Computed values

Formula, Symmetry, Functional, Remark, LiGeP–LiGeAs mixing energy (R3m endmembers as reference) [meV per atom]
Li4Ge4As3P, R3m, hybrid DFT (HSE06), doubtful: the cell and its end members may not have kept one structure, 3.060